B₃₆O₅ (Cm, monoclinic) / r²SCAN / crystallographic density Dx 2.59 g/cm3 / decomposition energy (negative if stable) 14 meV/atom / cohesive energy Ec 6.38 eV/atom